Calculated properties

Calculations on a free-standing [110] nanowire (d = 0.61 nm) of Co in Fm-3m, no. 225 (7 atoms per period) with DFT-PBEsol (remark: this method missed its lab check on elements' work functions) yield a work function Φ of 4.51 eV.

Calculations on a free-standing [110] nanowire (d = 1.65 nm) of MoSi2 in I4/mmm, no. 139 (72-atom Mo24Si48 repeat unit) with PBEsol on rescaled r2SCAN geometries (remark: this method missed its lab check on elements' work functions) yield a work function Φ of 4.45 eV.

With r2SCAN+rVV10, we obtain for initially bare Cu(110), after adsorbing 11.2 I per nm² (0.72 nm² cell) (remark: a rebuilt layer, which a real surface needn't reach; this method missed its lab check on level shifts) a Φ of 5.60 eV and a work function change relative to the unmodified surface of 1.05 eV.

Calculations on NiAl(100)-Al surface carrying an atomic C adlayer (slab area 1.0 × 10⁻¹⁴ cm² per cell) with rev-vdW-DF2 (remark: the surface itself rearranges) yield a work function at a coverage of 9.0 per nm² of 4.33 eV and a layer-averaged Bader charge of the adsorbates at a surface density of 9.0 nm⁻² of -2.56 e.

Calculations on OH adsorbed on Ni(111) (slab area 0.85 × 10⁻¹⁴ cm² per cell) with rev-vdW-DF2 (remark: at best metastable in rev-vdW-DF2) yield a work function at a coverage of 14.2 per nm² of 5.18 eV, a layer-averaged Bader charge of the adsorbates at a surface density of 14.2 nm⁻² of -0.47 e, a work function at a coverage of 15.3 per nm² of 4.97 eV and a layer-averaged Bader charge of the adsorbates at a surface density of 15.3 nm⁻² of -0.48 e.

Calculations on a freestanding 0.18 nm (010) film of Ni2Si in Pnma, no. 62 (1-atom-thick layer) with RPBE on rescaled r2SCAN geometries (remark: this method missed its lab check on elements' work functions) yield a work function Φ of 4.97 eV.

With RPBE on rescaled r2SCAN geometries, we obtain for a freestanding 0.69 nm (111) film of TiAl in P4/mmm, no. 123 (orientation relative to the four-atom cell axes, thickness of 3 atomic planes) (remark: this method missed its lab check on elements' work functions) a work function Φ of 4.20 eV.

Calculations on one W atom on free-standing pristine monolayer 1H-TaS2 (where it lands, in a periodic sheet of 48 atoms) with rev-vdW-DF2 yield a WF, atom side of 5.48 eV.

With RPBE on rescaled r2SCAN geometries, we obtain for a free-standing 1.65 nm diameter [111] nanowire of W in Im-3m (37 atoms per repeat) (remark: this method missed its lab check on elements' work functions) a work function Φ of 4.48 eV.

Calculations on initially bare TiN(111), ending in Ti, after replacing 1.1 N per nm² by 3 Cl each (periodic surface cell, 0.93 nm² in area) with rev-vdW-DF2//r2SCAN+rVV10 (remark: its electronic state is in doubt) yield a Φ of 4.48 eV and a work function change relative to the unmodified surface of -0.22 eV.

With rev-vdW-DF2, we obtain for an adlayer of atomic O on Si-terminated NiSi2(111) (1.15 nm² cell) (remark: lies above a mixture of thinner and denser layers in rev-vdW-DF2) a work function at a coverage of 2.6 per nm² of 5.40 eV and a layer-averaged Bader charge of the adsorbates at a surface density of 2.6 nm⁻² of -1.43 e.

With r2SCAN+rVV10, we obtain for pseudomorphic Ti on clean TaC(100) (3 ML) a Φ of 3.58 eV, a shortest distance between the first layer and substrate C atoms of 2.10 angstrom, an abs(m_s) per atom in the topmost layer, Hirshfeld partitioning of 0.44 μB and a surface d-band center vs. E_F, top layer of 1.16 eV.

Calculations on a layer of atomic nitrogen adsorbed on silicon-terminated HfSi(210) (cell axes ordered b < c < a) (slab area 1.07 × 10⁻¹⁴ cm² per cell) with rev-vdW-DF2 (remark: the surface itself rearranges; may be far too high, as forms that rebuild the surface were set aside) yield a work function at a coverage of 15.9 per nm² of 4.46 eV, a layer-averaged Bader charge of the adsorbates at a surface density of 15.9 nm⁻² of -1.95 e and a work function at a coverage of 16.8 per nm² of 4.94 eV.

With rev-vdW-DF2, we obtain for CH3C adsorbed on Ir(211) (slab area 1.09 × 10⁻¹⁴ cm² per cell) (remark: a forced packing, past saturation) a work function at a coverage of 12.8 per nm² of 2.79 eV and a layer-averaged Bader charge of the adsorbates at a surface density of 12.8 nm⁻² of -0.30 e.

With rev-vdW-DF2, we obtain for an adlayer of EtCp on Rh(111) (1.57 nm² cell) a work function at a coverage of 0.6 per nm² of 4.64 eV, a layer-averaged Bader charge of the adsorbates at a surface density of 0.6 nm⁻² of -0.10 e, a work function at a coverage of 1.3 per nm² of 4.13 eV, a layer-averaged Bader charge of the adsorbates at a surface density of 1.3 nm⁻² of -0.17 e, a work function at a coverage of 1.9 per nm² of 3.77 eV and a layer-averaged Bader charge of the adsorbates at a surface density of 1.9 nm⁻² of -0.21 e.

With rev-vdW-DF2, we obtain for NH/TaSi2(10-12) adlayer system with Si termination (slab area 1.53 × 10⁻¹⁴ cm² per cell) (remark: the surface itself rearranges) a work function at a coverage of 2.0 per nm² of 4.39 eV, a layer-averaged Bader charge of the adsorbates at a surface density of 2.0 nm⁻² of -1.28 e, a work function at a coverage of 3.9 per nm² of 3.84 eV, a layer-averaged Bader charge of the adsorbates at a surface density of 3.9 nm⁻² of -1.31 e, a work function at a coverage of 5.9 per nm² of 3.63 eV and a layer-averaged Bader charge of the adsorbates at a surface density of 5.9 nm⁻² of -1.40 e.

With rev-vdW-DF2, we obtain for atomic H overlayer on the Al-Ir co-terminated (110) face of IrAl (slab area 1.02 × 10⁻¹⁴ cm² per cell) a work function at a coverage of 23.5 per nm² of 5.28 eV and a layer-averaged Bader charge of the adsorbates at a surface density of 23.5 nm⁻² of -0.28 e.

With r2SCAN+rVV10, we obtain for one Au atom on suspended graphene containing a single C vacancy (landing site, 71 atoms in the sheet supercell) a WF, atom side of 4.10 eV.

With rev-vdW-DF2, we obtain for an adlayer of atomic Ti on Si/Ti-terminated C54-TiSi2(131) (axes a < b < c) (slab area 1.11 × 10⁻¹⁴ cm² per cell) (remark: the surface itself rearranges; lies above a mixture of thinner and denser layers in rev-vdW-DF2; the program warned about an electronic state) a work function at a coverage of 5.4 per nm² of 3.52 eV, a layer-averaged Bader charge of the adsorbates at a surface density of 5.4 nm⁻² of 0.55 e, a work function at a coverage of 7.2 per nm² of 3.79 eV and a layer-averaged Bader charge of the adsorbates at a surface density of 7.2 nm⁻² of 0.47 e.

Calculations on an adlayer of CH3C on Si-terminated ZrSi2(021) (axes c < a < b) (0.92 nm² cell) with rev-vdW-DF2 yield a work function at a coverage of 4.4 per nm² of 4.03 eV, a layer-averaged Bader charge of the adsorbates at a surface density of 4.4 nm⁻² of -1.65 e, a work function at a coverage of 5.5 per nm² of 4.03 eV, a layer-averaged Bader charge of the adsorbates at a surface density of 5.5 nm⁻² of -1.63 e, a work function at a coverage of 6.6 per nm² of 3.91 eV and a layer-averaged Bader charge of the adsorbates at a surface density of 6.6 nm⁻² of -1.60 e.

With rev-vdW-DF2//r2SCAN+rVV10, we obtain for I-covered Al(111) at a coverage of 10.9 I atoms/nm², starting from the clean surface (periodic surface cell, 0.83 nm² in area) (remark: a rebuilt layer, which a real surface needn't reach; r2SCAN+rVV10 missed its lab check on level shifts) a Φ of 5.47 eV and a work function change relative to the unmodified surface of 1.23 eV.

Calculations on one Mg atom on free-standing graphene with a divacancy whose 4 rim atoms each carry one H (where it lands, in a periodic sheet of 74 atoms) with r2SCAN+rVV10 yield a WF, atom side of 4.30 eV.

With r2SCAN+rVV10, we obtain for initially bare Ru(0001), after adsorbing 7.9 Br per nm² (0.76 nm² cell) (remark: this method missed its lab check on level shifts) a Φ of 5.12 eV and a work function change relative to the unmodified surface of 0.04 eV.

With rev-vdW-DF2, we obtain for CN/Al3Ti(110) adlayer system with Al termination (slab area 1.4 × 10⁻¹⁴ cm² per cell) (remark: the surface itself rearranges) a work function at a coverage of 2.9 per nm² of 4.33 eV, a layer-averaged Bader charge of the adsorbates at a surface density of 2.9 nm⁻² of -2.35 e and a work function at a coverage of 4.3 per nm² of 4.51 eV.